Computed values

CsLaThTiO6 (P4/nmm); r²SCAN; magnetic moment 0.00 μ_B/atom
BiAl(AsO3)(BO3) (P1); r²SCAN; magnetic moment 0.00 μ_B/atom